Calculated properties

Q: What does HSE06 give for the point defect Mn(Mg) (5-fold site) in Mg3BN3 (P4/mmm, no. 123) (1/24 substitution)?
A: The calculated max. energy gap near EF is 1.354 eV, the calculated E_LUMO − E_HOMO is 1.354 eV, the total magnetic moment per cell is 5 Bohr magnetons and the largest local magnetic moment (spin contribution) is 4.083 Bohr magnetons.

Task: estimate the GFN1-xTB (tight binding) result for the point defect Ge(S) in 2H-NbS2 (dopant: Ge, 6.25%).
Answer: average DOS within approximately ±0.4 eV of the Fermi level 0.834 states/eV per atom

Q: What does LDA give for the point defect I(Te) (site 1 of 2) in Sc4SbTe3 (C2/m, no. 12) (1/18 substitution)?
A: The average DOS within approximately ±0.4 eV of the Fermi level is 0.736 states/eV per atom.

Task: estimate the HSE06 result for the (11-20) surface of ZnMoF6 (R-3) (10.4 Å film).
Answer: calculated bandgap 1.44 eV

Task: estimate the HLE16 result for the PbTe2(001) surface (Pa-3, no. 205) (11.4 Å slab).
Answer: conduction band minimum below the vacuum level 4.66 eV

Q: What does PBE0 give for the point defect Ti(Sn) in Sn6SiO8 (I-4m2, no. 119) (1/12 substitution) (remark: doubtful: the moment doesn't fit the electron count, so bands are partly filled on this k-mesh)?
A: The calculated max. energy gap near EF is 1.638 eV, the calculated E_LUMO − E_HOMO is 0.000 eV, the total magnetic moment per cell is 1 Bohr magnetons and the largest local magnetic moment (spin contribution) is 0.766 Bohr magnetons.

Q: What does r²SCAN give for the Al3Mo2V2(0001) surface (R-3m, no. 166) (12.3 Å slab)?
A: The ⟨dNN⟩ is 2.558 Å, the film thickness (nucleus to nucleus) is 11.27 Å and the minimum nearest-neighbour distance is 2.439 Å.

Q: What does HSE06 give for the (11-20) surface of Al5PAsSb3 (R3m) (4.2 Å film)?
A: The valence band maximum below the vacuum level is 5.85 eV.

Q: What does HSE06 give for the V2Ti2HfN5(001) surface (I4/mmm, no. 139) (10.6 Å slab)?
A: The electron work function is 3.11 eV.

Q: What does r²SCAN+rVV10 give for the neutral point defect V(Se) (site 2 of 2) in ordered SrS0.2Se0.8 (I4/mmm, no. 139) (relative to the pure elements, supercell of 30 atoms) (remark: doubtful: it includes the strain energy of another functional's geometry)?
A: The defect formation enthalpy ΔHf is 5.26 eV.

Q: What does MS0 give for a freestanding sheet of ordered HfS1.75Se0.25 (Cm, no. 8) (2 monolayers)?
A: The valence band maximum below the vacuum level is 6.46 eV.

Task: estimate the PBEsol result for Cr substituting for Cu in B2 PdCu (Pm-3m) (1 in 16).
Answer: spin polarisation near the Fermi level 15.00 %, total magnetic moment per cell 2.672 Bohr magnetons and largest local magnetic moment (spin contribution) 2.567 Bohr magnetons

Task: estimate the SOGGA result for the (110) surface of Y4RuNi3 (P4/mmm) (9.5 Å film).
Answer: electron work function 3.31 eV

Task: estimate the PET-MAD-S 1.6 (machine-learned potential) result for K2BrClF2 (Fmm2).
Answer: average volume per atom 23.0 Å³ per atom

Q: What does HSE06 give for the Co6Fe5Si(001) surface (Immm, no. 71) (5.9 Å slab)?
A: The net magnetization is 2.17 μ_B/atom.

Task: estimate the PBEsol result for Ni2Pd5 (I4/mmm, no. 139).
Answer: elastic tensor component C13 183.9 GPa, elastic tensor component C33 243.4 GPa, elastic tensor component C44 100.1 GPa, largest local magnetic moment (spin contribution) 0.798 Bohr magnetons, Poisson's ratio νH in the Hill approximation 0.354 and polycrystalline P-wave velocity 5.082 km/s

Q: What does vdW-DF-C09 give for the neutral point defect Hg(Zn) (site 4 of 5) in Zn5HgS6 (P3m1, no. 156) (relative to the pure elements, supercell of 48 atoms) (remark: doubtful: it includes the strain energy of another functional's geometry)?
A: The defect formation enthalpy ΔHf is 1.32 eV.

Task: estimate the PBEsol result for NbCs2Cl4I2 (I4/mmm, no. 139).
Answer: average DOS within approximately ±0.2 eV of the Fermi level 1.125 states/eV per atom, Voigt–Reuss–Hill shear modulus 6.24 GPa, Young's modulus (Voigt–Reuss–Hill average) 15.78 GPa, elastic tensor component C11 22.77 GPa, elastic tensor component C12 6.38 GPa and elastic tensor component C13 7.65 GPa

Q: What does optB88-vdW give for a freestanding sheet of CdPb2O2Cl2 (C2/m, no. 12) (1-layer)?
A: The calculated bandgap is 3.24 eV.

Q: What does r²SCAN give for the (0001) surface of Ti3Nb2Al2 (R-3m) (13.3 Å film)?
A: The electron work function is 3.07 eV.

Task: estimate the PBEsol result for the neutral point defect V(Au) in SnInAuZr (Pmmm, no. 47) (periodic cell with 32 atoms).
Answer: average DOS within approximately ±0.4 eV of the Fermi level 0.420 states/eV per atom

Task: estimate the PBEsol result for RuNiCo6Rh4 (P-1, no. 2).
Answer: average volume per atom 11.8 Å³ per atom

Q: What does SevenNet-0 (machine-learned potential) give for the point defect Fe(Zn) (6-fold site) in Zn3Hf3N (Fd-3m, no. 227) (1/12 substitution)?
A: The ΔE_sub is 0.47 eV.

Task: estimate the HSE06 result for the AlCaAsO(11-20) surface (P63mc, no. 186) (3.9 Å slab).
Answer: calculated bandgap 2.98 eV